Task: estimate the transition-state theory on ωB97M-V//r²SCAN+rVV10 result for the reaction O-H* + HfCp(NMe2)3 → O-Hf(C5H5)(NMe2)2* + HNMe2 (HfCp(NMe2)3 = (cyclopentadienyl)tris(dimethylamido)hafnium) at a full inhibitor layer of methanesulfonic acid (bound by MeSO3H + OH* → CH3SO3* + H2O; 3.4 per nm²), less one molecule per cell, on a-SiO<sub>2</sub> with a surface OH coverage of 4.1 per nm² (1.45 nm² supercell, gas pressure 10 Pa) (remark: not checked against measurements; a spectator ligand has slipped on or left its metal; an unconfirmed saddle; one patch of a glass that a learned potential made; the slab has a lower form; with estimated vibrations).
Answer: log10(r<sub>net</sub> / s⁻¹) per site at 150 °C, competing reactions neglected -1.5, log10(r<sub>net</sub> / s⁻¹) per site at 250 °C, competing reactions neglected -2.4 and log10(r<sub>net</sub> / s⁻¹) per site at 350 °C, competing reactions neglected -3.0

Task: estimate the transition-state theory on optB88-vdW//r²SCAN+rVV10 result for the reaction N-H* + MoO2(acac)2 → N-MoO2(acac)* + Hacac (MoO2(acac)2 = bis(acetylacetonato)dioxomolybdenum) at a full inhibitor layer of acetic acid (bound by AcOH + NH2* → C2H3O2* + NH3; 4.3 per nm²) on NH<sub>2</sub>/NH-terminated amorphous Si<sub>3</sub>N<sub>4</sub> (4.3 NH<sub>2</sub>/nm², 4.3 NH/nm²) (1.16 nm² supercell, gas pressure 10 Pa) (remark: not checked against measurements; an unconfirmed saddle; its edge-sharing tetrahedra may be unusually reactive; one patch of a glass that a learned potential made; the slab has a lower form; with estimated vibrations).
Answer: log10(r<sub>net</sub> / s⁻¹) per site at 150 °C, competing reactions neglected -12.8, log10(r<sub>net</sub> / s⁻¹) per site at 250 °C, competing reactions neglected -11.1 and log10(r<sub>net</sub> / s⁻¹) per site at 350 °C, competing reactions neglected -10.0

Q: What does transition-state theory on rev-vdW-DF2//r²SCAN+rVV10 give for the reaction RuCpEt(CO)2 → C9H9O2Ru* + H* (by C-H scission; RuCpEt(CO)2 = dicarbonyl(cyclopentadienyl)(ethyl)ruthenium) at a full inhibitor layer of acetic acid (bound by AcOH → C2H3O2* + ½ H2; 7.6 per nm²), less one molecule per cell, on clean (0001) surface of ruthenium (1.57 nm² supercell, gas pressure 10 Pa) (remark: not checked against measurements; a by-product's leaving isn't counted; a product has no bond to the surface, and might desorb; assumes that the H is carried off; other bonds change too; with estimated vibrations)?
A: The log10(r<sub>net</sub> / s⁻¹) per site at 150 °C, competing reactions neglected is -12.6, the log10(r<sub>net</sub> / s⁻¹) per site at 250 °C, competing reactions neglected is -10.8 and the log10(r<sub>net</sub> / s⁻¹) per site at 350 °C, competing reactions neglected is -9.5.